DFT results

* RbBiF6 [R-3, rhombohedral], (11-20) surface, 11.7 Å film: GGA-PBEsol calculated direct gap Eg,dir 3.103 eV
* LaNiCu2 [P-1]: HSE06 (remark: doubtful: it includes the strain energy of another functional's geometry) E_form -0.21 eV/atom
* Ba2AlSiP [P21/m, monoclinic], (010) surface, 17.3 Å film: HSE12 electron affinity χ 2.48 eV
* V4W3Cr [P4/mmm, tetragonal], neutral vanadium vacancy (14-fold site), 32-atom cell: LDA near-Fermi-level density of states (DOS, window half-width ≈ 0.4 eV) 0.980 states/eV per atom